Simulation summary

r2SCAN run on rhombohedral Ca₄Ag₃Ge (R-3m), 1.5 GPa finished: calculated band gap = 0.00 eV
HSE06 run on monoclinic V₂OH₂F₂ (C2/c) (remark: doubtful) finished: conduction-band effective mass = 2.83 mₑ
HSE06+D3 run on 1T-hafnium disulphide finished: V/N = 22.7 Å³ per atom
r²SCAN+rVV10+SOC run on CO2 (P42/mnm) finished: calculated band gap = 7.19 eV
r2SCAN run on monoclinic RuMo₃ (P2₁/m) finished: lattice constant a = 5.433 Å, lattice parameter b = 2.744 Å, lattice constant c = 8.238 Å, crystal density = 10.52 g/cm3, mean nearest-neighbour (NN) spacing = 2.649 Å, lattice parameter β (conventional cell) = 90.84 deg
PET-OMAD-S (machine-learned potential) run on tetragonal Ca₅Mg₄Al (P4/mmm) finished: isotropic shear modulus μ (Hill approximation) = 15.82 GPa, E_VRH = 39.87 GPa, C11 = 37.13 GPa, C12 = 23.25 GPa, C13 = 23.12 GPa, C33 = 36.27 GPa
PBEsol run on monoclinic Ni₃AgSn₂Sb (Cm), 4 GPa finished: calculated band gap = 0.00 eV
PET-OMat-S (machine-learned potential) run on tetragonal Ti₃Ni₄ (I4/mmm) finished: minimum optical phonon frequency ω_min at the Γ point (imaginary modes negative) = 101.4 cm⁻¹
HSE06 run on monoclinic ordered ZnSn₀.₅Ge₀.₅P₂ (C2), C2-ordered finished: V/N = 21.4 Å³ per atom
HSE06 run on In2TiSe3 (P21/m), on the lattice of In2ZrSe3 finished: calculated Eg^dir = 0.356 eV
r2SCAN run on Hf2Co (I4/mcm), on the lattice of Ta2Co finished: C33 = 259.7 GPa, C44 = 15.37 GPa, Voigt-Reuss-Hill Poisson ratio ν_VRH = 0.452, longitudinal sound velocity vl (polycrystalline) = 4.088 km/s, speed of sound (shear waves, polycrystal) = 1.207 km/s, Debye temperature ΘD from the average sound velocity = 165.1 K
SevenNet-0 (machine-learned potential) run on UCo2Ni2In (P-4m2) finished: bulk modulus K = 157 GPa
r2SCAN run on cubic LiErNiSn (F-43m) finished: formation energy per atom = -0.71 eV/atom
PET-OMAD-S (machine-learned potential) run on stannite-type Ag₂ZnGeS₄ finished: bulk modulus K = 67 GPa
MS-PBEl run on monoclinic TaZrCoSi₂ (C2/m) finished: average DOS within approximately ±0.2 eV of the Fermi level = 0.443 states/eV per atom
r2SCAN run on trigonal Mg₂Y₃Al (P-3m1) finished: formation energy per atom = -0.26 eV/atom